Calculated properties

## Bi2Br3Cl3 (P-3, No. 147)
r2SCAN+rVV10 results
formation energy per atom: -0.99 eV/atom